Task: estimate the r2SCAN with HSE06 band edges result for Ba on K's site in KHfS2F [P21/m] (in the growth that favours it most) (remark: further charges may be stable).
Answer: defect formation energy of the 0 charge state for EF at the valence band edge 0.39 eV

Q: What does r2SCAN with HSE06 band edges give for the Hf self-interstitial (Hfᵢ) in LHO pyrochlore (in the growth that favours it most) (remark: further charges may be stable)?
A: The defect formation energy of the +1 charge state for EF at the valence band edge is 0.55 eV.